Calculated properties

When a surface O atom (bonded to H and 2 Al, and to Al of the adsorbate; level with the adsorbate-free surface's top heavy atom; one of 2 alike) beside the adsorbed product of the step O-H* + AlMe2Cl → O-AlMeCl* + CH4 on hydroxylated α-Al2O3(0001) (15.3 bridging OH/nm²) (adsorbate coverage of 0.73 per nm²) is calculated with PBEsol ΔSCF on r2SCAN+rVV10 geometries (remark: its lab check passed, but had no case like this; the product may have lower forms), the O 1s BE (vs. E_vac of the adsorbate-free surface, one-point calibration to experiment) is 536.44 eV and the O 1s core-level shift with respect to the substrate line is 2.10 eV.
We ran HSE06 on r2SCAN geometries on a Zn atom (bonded to 4 O; 3.86 Å from the defect) at an O vacancy holding one H (charge +1; as H on metal; the missing O was bonded to 4 In; nearest metals In at 2.0 Å, In at 2.3 Å, In at 2.4 Å, In at 2.4 Å and In at 3.4 Å) in amorphous mixed oxide of indium, gallium and zinc in the atomic proportions 3:1:2 (remark: such values missed their lab check; a learned potential made the glass; the structure isn't a minimum in HSE06; includes a lasting rearrangement of the glass) and found that its zinc-67 quadrupolar coupling C_Q is -27.6 MHz.
We ran transition-state theory on optB88-vdW//r2SCAN+rVV10 on the reaction [C4H9S]* + Hf(NMe2)4 → NMe2* + [C4H9S]Hf(NMe2)3 (Hf(NMe2)4 = tetrakis(dimethylamido)hafnium) at a full inhibitor layer of butanethiol (bound by BuSH → C4H9S* + ½ H2; 5.6 per nm²), less one molecule per cell, on clean (100) surface of TiN (1.78 nm² slab cell, gas phase at 10 Pa) (remark: not checked against measurements; from a constrained structure, not a true saddle; its electronic state is in doubt; the final products' energy is unknown; the reference layer relaxed to a lower form; with estimated vibrations) and found that its log10(r_net / s⁻¹) per site at 150 °C, competing reactions neglected is -39.1, its log10(r_net / s⁻¹) per site at 250 °C, competing reactions neglected is -33.1 and its log10(r_net / s⁻¹) per site at 350 °C, competing reactions neglected is -28.9.
We ran r2SCAN+rVV10 on H-capped Si0.5Ge0.5(100)-(2×1) (one H per dimer atom) after uptake of 1.6 HCl per nm² (surface area of 1.23 nm² per cell) (remark: a rebuilt layer, which a real surface needn't reach; from a provisional projection; one random arrangement of the alloy) and found that its ICOHP(Cl-Si), mean for added Cl bonded to 1 Si is -6.98 eV and its mean Cl-Si bond order (ICOBI) for added Cl bonded to 1 Si is 0.88.
We ran B3LYP-D4/C-PCM on the second transition state in the aqueous cleavage of the Si-O bond of Si(OH)3-OB(OH)2 (a cluster model of borosilicate glass) by water (3 further explicit waters, in pure water, associative path; at this point: 2 H transfers) and found that its silicon–oxygen separation along the bond to the leaving group is 1.768 Å and its imaginary-mode frequency ν_i (magnitude) is 633 1/cm.
We ran GGA-PBEsol on wurtzite GaN with Zn on 16.7% of the cation sites and Nb on 8.33% of the cation sites (stress-free, one quasi-random Ga36Zn8Nb4N48 cell, single domain) (remark: not checked against measurements) and found that its piezoelectric stress constant e33 is 0.89 C/m2, its piezoelectric stress constant e31 is -0.36 C/m2, its piezoelectric stress constant e15 is -0.23 C/m2 and its e31,f is -0.64 C/m2.
We ran HSE on a vacancy of O next to a vacancy of Zr in HfZrO4 [Pc] (an ordered alloy, in its lowest form at each charge) (remark: not checked against measurements) and found that its sensitivity of the defect formation energy to biaxial tensile strain in the (001) plane, charge state -4, electron chemical potential at the VBM is -109 meV/% and its ∂E_form/∂ε for [100] uniaxial loading with free lateral relaxation, tensile strain positive, charge -4, Fermi energy at the VBM is 55 meV/%.
When the etch step (*O)2SiCl2 + HF(g) → (*O)SiCl2F + *OH (HF breaking the Si-O back bond; once the site has reacted with 1 HCl) on a-SiO2 with 4.1 surface OH sites per nm² (site: Si, initial bonds: O 1.60 Å, O 1.61 Å, Cl 2.02 Å, Cl 2.04 Å, bond broken: 1.61 Å, cell area: 1.45 nm²) is calculated with r2SCAN+rVV10 (remark: one patch of a glass that a learned potential made; one site of one small amorphous model; the surface is metastable, as it has a lower form), the vibrational zero-point correction to ΔE‡ with respect to the pre-reaction adsorption complex is -0.08 eV, the ZPE(TS) − ZPE(separated reactants) is 0.00 eV, the zero-point contribution to the adsorption energy of the reactant is 0.08 eV and the ΔZPE of reaction, from isolated reactants to product is 0.09 eV.
We ran r2SCAN+rVV10 on wurtzite-type AlN doped with calcium on 2.08% of the cation sites and oxygen on 2.08% of the anion sites (relaxed lattice parameters and positions (zero stress), one Al47CaN47O SQS, no configurational averaging) and found that its mean Born effective charge of Al, ⊥ c is 2.53 e, its mean transverse (Born) effective charge Z*_T of Al for displacement and polarization along c is 2.68 e, its mean Born effective charge of Ca, ⊥ c is 2.22 e, its mean transverse (Born) effective charge Z*_T of Ca for displacement and polarization along c is 2.33 e, its mean Born effective charge of N, ⊥ c is -2.53 e and its mean transverse (Born) effective charge Z*_T of N for displacement and polarization along c is -2.68 e.
We ran PBEsol on rescaled r2SCAN geometries (VASP) on zirconium substituting for silicon at a (0001) quadruple Shockley-type stacking fault, (4,4) in Zhdanov notation, in silicon carbide [No. 186] (4H phase, Zhdanov symbol read toward the Si-terminated face, defect charge 0, with respect to its quasi-cubic bulk site) (remark: not checked against measurements) and found that its relative defect energy ΔE at a hexagonal (h) site 0.9 Å from the fault mid-plane towards the anion-polar face is 0.220 eV and its segregation energy in a cubic-stacked layer 1.6 Å from the fault centre towards the cation face is 0.011 eV.
When an O atom (bonded to 3 In and 1 Zn; 2.89 Å from the defect) at interstitial H (charge +1; as a hydroxyl; nearest metals Zn at 2.3 Å, In at 2.5 Å, In at 2.6 Å, Ga at 2.8 Å and Zn at 3.0 Å) in InGaZnO4 (amorphous) is calculated with HSE06 on r2SCAN geometries (remark: such values missed their lab check; a learned potential made the glass), the nuclear quadrupole coupling constant C_Q of ¹⁷O is -1.81 MHz.
We ran r2SCAN molecular dynamics on one impact of a neutral 14 eV Ar atom on graphite(0001) (incident at 45° from the normal, on a line that passes 1.90 Å from C at the top and 0.92 Å from C at the top, slab at 0 K, depths below the host's highest atom, negative above it) (remark: one trajectory, not a mean) and found that its distance from the projectile to the nearest atom at 58.6 fs is 2.51 Å, its distance from the projectile to the nearest atom at 70.8 fs is 2.77 Å, its distance from the projectile to the nearest atom at 82.8 fs is 3.25 Å, its distance from the projectile to the nearest atom at 94.8 fs is 3.52 Å and its distance from the projectile to the nearest atom at 106.8 fs is 3.72 Å.
We ran PBE0-D3(BJ)//ωB97X-D3(BJ) on the gas-phase dissociative electron attachment e⁻ + SiMe3(OEt) → SiMe2(OEt)⁻ + CH3 (remark: not checked against measurements) and found that its 0 K thermochemical threshold energy is 2.99 eV.
We ran HSE on wz-Ga0.75Sc0.25N with a cation-site B concentration of 2.08% (relaxed lattice parameters and positions (zero stress), one Ga35Sc12BN48 SQS, no configurational averaging) (remark: not checked against measurements) and found that its longitudinal sound velocity v_33^D is 7.41 km/s.
We ran PBEsol + harmonic transition-state theory on rescaled r2SCAN geometries and vibrations on diffusion of interstitial C in titanium trialuminide [No. 139] (along the slowest axis, only weakly anisotropic) (remark: not checked against measurements) and found that its log₁₀[D(100 °C)/(m² s⁻¹)] is -34.8, its log₁₀[D(400 °C)/(m² s⁻¹)] is -21.5, its log₁₀[D(800 °C)/(m² s⁻¹)] is -15.5, its effective activation energy of diffusivity, −k_B d(ln D)/d(1/T), at 400 °C is 2.20 eV and its log₁₀[D₀/(m² s⁻¹)] at 400 °C is -5.0.
We ran PBE0-D3(BJ) on the gas-phase reaction CH2F2 → CH2F + F and found that its bond dissociation enthalpy (BDE) at 298 K is 485.0 kJ mol⁻¹ and its ΔrS(298 K, 1 bar) is 143 J/(mol K).
When the loss of one H atom from adsorbed SiH4 to the Mo(110) surface, leaving SiH3* and H*, at an oxygen precoverage of 8.0 atoms per nm² (in-plane cell area 1.12 nm²) is calculated with harmonic transition-state theory on rev-vdW-DF2 (remark: this method missed its lab check on clean surfaces' barriers; the layer rearranges into a higher form than its reference, and a lower one may exist), the log10 of the probability of reaction per impinging gas molecule at 300 °C, provided the layer does not block it is 0.0.
We ran r2SCAN+rVV10 + transition-state theory with a kT/h prefactor on a Si dangling bond (backed by three O) near the interface of SiO2 on Si0.75Ge0.25(001) strained to Si (3.6 Å into the amorphous SiO2 from interface 2, total charge 0, reaction: Si-H + HF → Si-F + H2) (remark: one path at one site in one model; not checked against measurements) and found that its common logarithm of the forward rate coefficient in s⁻¹, with zero-point correction, at 125 °C is -5.7 and its common logarithm of the forward rate coefficient in s⁻¹, with zero-point correction, at 400 °C is 2.1.
We ran optB88-vdW on rev-vdW-DF2 geometries on an ordered monolayer of the carboxylic acid C11H5F17O2 (R-COOH → RCOO* + H*, R = 1H,1H,2H,2H-perfluorodecyl, H* on a surface anion) on bare anatase TiO2(101) slab (coverage 2.58 molecules nm⁻², 1 per surface cell) (remark: this kind of calculation missed its lab check; such changes were mostly too negative) and found that its WF shift vs. uncoated substrate (flat-band vacuum-level step) is -0.57 eV.
When the surface reaction Nb(CH3)3Cl2* + H* → Nb(CH3)3Cl* + HCl* on the Si-terminated NbSi2(10-12) surface is calculated with RPBE//rev-vdW-DF2 (remark: a lower path, on which other bonds change too, may exist), the E_a relative to separately adsorbed reactants is 1.60 eV.
When wz-GaN with a cation-site Y concentration of 33.3% (stress-free, one Ga32Y16N48 SQS, homogeneous ferroelectric reversal along the path through the layered-hexagonal nonpolar reference) is calculated with DFT-LDA, the spontaneous polarisation along c, taken as half the switched charge is 107.8 μC/cm2.
When gaseous RuH (name: ruthenium monohydride) is calculated with ωB97M-V//ωB97X-D3(BJ) (remark: a ground state's spin is unsure; not a one-electron transition, so may not be a spectrum's first strong band), the positive-ion energy change on relaxing from the neutral's geometry is -0.01 eV.
We ran rev-vdW-DF2 on the S monovacancy in 2% biaxially tensile-strained freestanding single-layer 2H-MoS2 and found that its thermodynamically stable charge state with the Fermi level at mid-gap is 0.00 e.
When InP (F-43m) with Si on 6.25% of the P sites (1.2×10²¹ cm⁻³) (periodic array of neutral dopants, at the undoped r2SCAN+rVV10 lattice, no spin-orbit coupling) is calculated with TASK on r2SCAN geometries (remark: not checked against measurements), the hole–dopant scattering potential (rms matrix element × cell volume) for states 0.76 Å⁻¹ apart and 0.25 eV from the band edge is 140 eV Å³.